the (100) cubic titanium monocarbide surface was studied in RPBE, where its RPBE molecular adsorption energy of H2O equals -0.24 eV.
Y5TeSe4 [C2/m] was studied in r2SCAN, where its modulus of elasticity in shear equals 34 GPa and its modulus of elasticity equals 89 GPa.